| Compound | System | Method | Mean bond length of Al (inside a domain) [Å] | Mean bond length of Mg (inside a domain) [Å] | Mean bond length of Hf (inside a domain) [Å] | Mean bond length of Al (at the wall) [Å] | Mean bond length of Mg (at the wall) [Å] | Mean bond length of Hf (at the wall) [Å] |
|---|---|---|---|---|---|---|---|---|
| 180° domain wall on the (11-20) plane in wurtzite Al$_{0.667}$Mg$_{0.167}$Hf$_{0.167}$N | {11-20} inversion domain boundary, 240 sites, one random draw of the alloy disorder | r2SCAN+rVV10 | 1.909 | 2.060 | 2.042 | 1.904 | 2.055 | 2.046 |